| Crystal | Symmetry | Theory | Volume per atom [Å3/atom] |
|---|---|---|---|
| TiRh3B | Pm-3m | DFT (r2SCAN) | 13 |